First-principles data

Task: estimate the HSE06 result for TaW4 [I4/m].
Answer: elastic constant C33 525.9 GPa, elastic constant C44 127.0 GPa, Poisson's ratio (Hill average) 0.300, longitudinal speed of sound in a polycrystal 5.111 km/s, transverse speed of sound in a polycrystal 2.733 km/s and elastic Debye temperature 359.4 K
When Ta0.20W0.80 (alloy, A2 (bcc), Im-3m) is measured, the Debye temperature is 354 K (calorimetric, low-temperature limit).